Calculated properties

[HSE12s] Ca3Ta2O3Te4 in P63: mean atomic volume = 23.2 A^3/atom
[SevenNet-l3i5 (machine-learned potential)] WIrCoCu in F-43m: mean atomic volume = 13.5 A^3/atom